First-principles data

We ran LDA on the neutral point defect Va_Mg in CaMgAsBr (space group No. 25) (32-atom cell) and found that its net μ_spin per cell is 1.998 μ_B and its maximum spin magnetic moment on a single atom is 0.695 μ_B.
When the neutral point defect Va_Al in Mg₃Al₂N₄ (space group No. 15) (36-atom cell) is calculated with r²SCAN, the net μ_spin per cell is 3 μ_B and the maximum spin magnetic moment on a single atom is 0.335 μ_B.
When the neutral point defect Pᵢ in InGa₃Al₂P₆ (space group No. 1) (24-atom cell) is calculated with GGA-PBE (remark: doubtful), the net μ_spin per cell is 0.092 μ_B and the maximum spin magnetic moment on a single atom is 0.017 μ_B.
We ran GGA-PBEsol on the point defect Ga_Si (site 2 of 2) in α-Si₃N₄ (1 in 12) (remark: doubtful) and found that its net μ_spin per cell is 0.499 μ_B and its maximum spin magnetic moment on a single atom is 0.117 μ_B.
When the neutral point defect Va_Ga (site 4 of 4) in ordered GaSe₀.₂₅S₀.₇₅ (space group No. 6) (32-atom cell) is calculated with r²SCAN (remark: doubtful), the net μ_spin per cell is 0.213 μ_B and the maximum spin magnetic moment on a single atom is 0.031 μ_B.
When the point defect Al_Si in wurtzite SiC (1 in 18) is calculated with GGA-PBEsol (remark: doubtful), the net μ_spin per cell is 0.302 μ_B and the maximum spin magnetic moment on a single atom is 0.022 μ_B.
When the neutral point defect Va_Ba in double perovskite Ba₂NiMoO₆ (space group No. 225) (30-atom cell) is calculated with GGA-PBE, the net μ_spin per cell is 6.003 μ_B and the maximum spin magnetic moment on a single atom is 1.598 μ_B.
We ran rev-vdW-DF2 on a neutral W-on-Se antisite (site 1 of 3) in W2SSe3 (space group P3m1) (24-atom cell) (remark: doubtful: the moment doesn't fit the electron count, so bands are partly filled on this k-mesh) and found that its net μ_spin per cell is 1.616 μ_B and its maximum spin magnetic moment on a single atom is 0.880 μ_B.
When the point defect Cd_Fe in KFeTe₂ (space group No. 15) (under +3% of biaxial strain in the (010) plane, 1 in 8) is calculated with r²SCAN (remark: doubtful: the moment doesn't fit the electron count, so bands are partly filled on this k-mesh), the net μ_spin per cell is 4.587 μ_B and the maximum spin magnetic moment on a single atom is 3.383 μ_B.
When the point defect Sb_Ge (site 2 of 2) in ordered Hf₀.₅Zr₀.₅GeO₄ (space group No. 5) (1 in 4) is calculated with revTPSS, the net μ_spin per cell is 1 μ_B and the maximum spin magnetic moment on a single atom is 0.253 μ_B.
We ran r²SCAN on the point defect In_Ge (site 2 of 3) in Ge₃BrI₅ (space group No. 156) (8.33% In) (remark: doubtful: the moment doesn't fit the electron count, so bands are partly filled on this k-mesh) and found that its net μ_spin per cell is 0.778 μ_B and its maximum spin magnetic moment on a single atom is 0.244 μ_B.
When I substituting for Se (2-fold site) in LiPSe2 (space group Cc) (under +2.4% of biaxial strain in the (100) plane (on the ordered crystal's own axes), 1 in 16) is calculated with r2SCAN+D3(BJ) (remark: doubtful), the net μ_spin per cell is 0.111 μ_B and the maximum spin magnetic moment on a single atom is 0.013 μ_B.
We ran GGA-PBEsol on the point defect C_N in AlN (under -0.5% of biaxial strain in the (0001) plane, 12.5% C) (remark: doubtful) and found that its net μ_spin per cell is 1 μ_B.
When the neutral point defect Mo_S in ordered MoS₀.₅SeTe₀.₅ (space group No. 156) (24-atom cell) is calculated with rev-vdW-DF2, the net μ_spin per cell is 2 μ_B and the maximum spin magnetic moment on a single atom is 1.566 μ_B.
We ran GGA-PBEsol on the point defect B_C in calcite-type CdCO₃ (16.7% B) (remark: doubtful: the moment doesn't fit the electron count, so bands are partly filled on this k-mesh) and found that its net μ_spin per cell is 0.883 μ_B and its maximum spin magnetic moment on a single atom is 0.139 μ_B.
We ran r2SCAN+rVV10 on As substituting for Se (next to 1 Hg and 3 Mg) in MgHgSe2 (space group R3m) (25% As) (remark: doubtful) and found that its net μ_spin per cell is 0.107 μ_B and its maximum spin magnetic moment on a single atom is 0.049 μ_B.
We ran LDA on the neutral point defect Va_Co in KCoO₂ (space group No. 67) (32-atom cell) (remark: doubtful: the moment doesn't fit the electron count, so bands are partly filled on this k-mesh) and found that its net μ_spin per cell is 1.222 μ_B and its maximum spin magnetic moment on a single atom is 2.225 μ_B.
We ran RPBE on the neutral point defect Va_Al (site 1 of 5) in InAl₅P₆ (space group No. 156) (48-atom cell) (remark: doubtful: the moment doesn't fit the electron count, so bands are partly filled on this k-mesh) and found that its net μ_spin per cell is 1.444 μ_B and its maximum spin magnetic moment on a single atom is 0.168 μ_B.
When the neutral point defect Va_As (site 4 of 6) in In₂Al₅PAs₆ (space group No. 1) (28-atom cell) is calculated with PBE+D3 (remark: doubtful), the net μ_spin per cell is 0.333 μ_B and the maximum spin magnetic moment on a single atom is 0.025 μ_B.
We ran GGA-PBEsol on the point defect B_Ge in ordered ThSi₀.₅Ge₀.₅O₄ (space group No. 119) (1 in 4) and found that its net μ_spin per cell is 1 μ_B and its maximum spin magnetic moment on a single atom is 0.152 μ_B.
When N substituting for O (site 2 of 4) in BaSrTi2O6 (space group Amm2) (8.33% N) is calculated with GGA-PBE, the net μ_spin per cell is 1 μ_B.
We ran WC on the point defect N_O (6-fold site) in Na₃In₂CoO₆ (space group No. 12) (16.7% N) and found that its net μ_spin per cell is 1 μ_B and its maximum spin magnetic moment on a single atom is 0.568 μ_B.
When the point defect Hg_Al in GaAlO₃ (space group No. 155) (1 in 8) is calculated with PBEsol+D3(BJ) (remark: doubtful: a missing or small moment may come from starting with too little spin, or none), the net μ_spin per cell is 0.000 μ_B and the maximum spin magnetic moment on a single atom is 0.000 μ_B.
When the point defect Ag_Pb (site 2 of 2) in Pb₃ZrTi₂O₉ (space group No. 25) (1 in 6) is calculated with GGA-PBEsol, the net μ_spin per cell is 1 μ_B and the maximum spin magnetic moment on a single atom is 0.357 μ_B.
We ran LDA on the point defect Sb_Se (site 3 of 5) in ordered Cd₀.₂Zn₀.₈Se (space group No. 160) (20% Sb) (remark: doubtful) and found that its net μ_spin per cell is 0.183 μ_B and its maximum spin magnetic moment on a single atom is 0.056 μ_B.
When the point defect C_N (next to 2 Al and 4 Ga) in Al₂GaN₃ (space group No. 139) (1 in 15) is calculated with GGA-PBEsol (remark: doubtful: the moment doesn't fit the electron count, so bands are partly filled on this k-mesh), the net μ_spin per cell is 0.852 μ_B and the maximum spin magnetic moment on a single atom is 0.187 μ_B.
We ran GGA-PBE on the point defect N_O (site 1 of 3) in thortveitite-type Cd₂V₂O₇ (1 in 21) and found that its net μ_spin per cell is 1 μ_B and its maximum spin magnetic moment on a single atom is 0.435 μ_B.
We ran GGA-PBEsol on Sb substituting for S in a sheet of HfS2 (12.5% Sb) (remark: doubtful) and found that its net μ_spin per cell is 0.117 μ_B and its maximum spin magnetic moment on a single atom is 0.028 μ_B.
We ran GGA-PBE on the point defect Ti_In in CuPt-type In₀.₅Ga₀.₅P (1 in 7) and found that its net μ_spin per cell is 0.942 μ_B and its maximum spin magnetic moment on a single atom is 0.561 μ_B.
When the point defect P_Si (site 3 of 11) in GeSi₁₁ (space group No. 156) (1 in 44) is calculated with MS2 (remark: doubtful), the net μ_spin per cell is 0.334 μ_B and the maximum spin magnetic moment on a single atom is 0.016 μ_B.
When a neutral W-on-S antisite in a sheet of WS2 (36-atom cell) is calculated with LDA, the net μ_spin per cell is 2 μ_B and the maximum spin magnetic moment on a single atom is 1.134 μ_B.
When Ag substituting for Zn in MgZnO2 (space group Pmn21) (1 in 8) is calculated with r²SCAN, the net μ_spin per cell is 1 μ_B and the maximum spin magnetic moment on a single atom is 0.319 μ_B.